We ran optB88-vdW//rev-vdW-DF2 on the elementary step CH$_{3}$C(C)O* + * → CH$_{2}$C(C)O* + H* on Mo(321) (remark: not checked against measurements) and found that its reaction energy for separately adsorbed reactants and products is -0.14 eV.
We ran rev-vdW-DF2 on SiH$_{2}$N(CH$_{3}$)$_{2}$* dissociation into N(CH$_{3}$)$_{2}$* and SiH$_{2}$* on W(110) (remark: this method missed its lab check) and found that its activation barrier relative to the adsorbed reactant is 0.36 eV.
We ran r2SCAN+rVV10 on a vacuum-separated ZrO$_{2}$ (101) slab containing 8 cation planes and constructed from the non-centrosymmetric orthorhombic structure (space group Pca2_1) (polar axis: c, substitution: O → NH, number per face per cell: 3, cell area: 37 Å², face labels: by as-cut polarization) (remark: not checked against measurements; the film left that phase as it relaxed, and what it became depends on the search) and found that its excess energy normalised to surface area, averaged over both sides, taking the crystal and free NH$_{3}$ and H$_{2}$O at 0 K as zero is 3.210 J m-2, its excess energy over the bulk monoclinic (P21/c) polymorph and free NH$_{3}$ and H$_{2}$O molecules at 0 K is 963.4 meV per cation and its reaction energy relative to the bare film per O replaced by NH, with NH$_{3}$ consumed and H$_{2}$O released (negative if favorable) is 0.823 eV.
We ran r2SCAN on an O atom (of a hydroxyl; neighbours In at 2.18 Å (which has 5 O), In at 2.20 Å (5 O), Zn at 2.45 Å (4 O); H at 0.990 Å; 0.99 Å from the defect) at an O vacancy holding two H (charge +2; as one H on metal and a hydroxyl; the missing O was bonded to 2 In and 2 Ga; nearest metals Ga at 1.8 Å, In at 2.0 Å, Ga at 2.4 Å, In at 2.6 Å and In at 3.7 Å) in amorphous InGaZnO4 (cooled at 270 K/ps) (remark: not checked against measurements; a learned potential made the glass; without the cell's charged background, about 0.2 eV higher per unit of positive charge; with the core hole its sign may differ) and found that its O 1s binding energy shift in the initial-state approximation, relative to the O mean in the pristine film is 0.98 eV and its defect-induced initial-state shift in the O 1s binding energy of the same atom is 1.49 eV.
We ran PBEsol ΔSCF on r2SCAN+rVV10 geometries on a C atom (in C9H24HfN3; bonded to 3 H and N; C-N 1.48 Å; one of 2 alike) of the adsorbed product of the step Hf(NEtMe)4 → Hf(NEtMe)3* + NEtMe* on HfO$_{2}$($\bar{1}$11) (monoclinic, clean surface) (areal coverage of 0.76 per square nanometer) (remark: not checked against measurements; the product may have lower forms) and found that its C 1s BE shift with respect to C attached to 3 H and one N in gas-phase tetrakis(ethylmethylamino)hafnium is -0.02 eV.
We ran RPBE-D3//r2SCAN+rVV10 on NH$_{3}$ adsorbed at the a-Si$_{3}$N$_{4}$ surface with 4.3 nm⁻² NH$_{2}$ and 4.3 nm⁻² NH (adsorbed without dissociation, 0.86/nm²) (remark: not checked against measurements; one small patch, and a learned potential made the glass; the surface is metastable, as it has a lower form) and found that its adsorption energy, defined as E(adsorbate/surface) − E(surface) − E(free adsorbate) is -0.53 eV.
We ran CCSD(T)//PBE0-D3(BJ) on the gas-phase reaction GeMe3(vinyl) → GeHMe3 + C2H2 (remark: not checked against measurements) and found that its enthalpy of reaction at 298 K is 163.1 kJ mol⁻¹.
When one NO molecule in densified amorphous SiO$_{2}$ network (at one cell's bottleneck, in a ring of 8 Si and 8 O atoms, centred 2.05 Å from the nearest atom of the undisturbed glass, closest contact O to O 2.46 Å, at the transition state) is calculated with r2SCAN+rVV10 (remark: the glass is a bond-switching model; the search can miss sites where the gas takes an electron or reacts), the maximum guest harmonic frequency in the frozen-host approximation is 1970 cm-1, the 2nd highest harmonic vibrational wavenumber of the guest in the rigid glass is 340 cm-1, the harmonic vibrational frequency of the guest's 3rd highest mode with the glass atoms frozen is 270 cm-1, the harmonic wavenumber ν̃ of the 4th highest guest mode in a rigid glass matrix is 210 cm-1 and the harmonic wavenumber ν̃ of the 5th highest guest mode in a rigid glass matrix is 200 cm-1.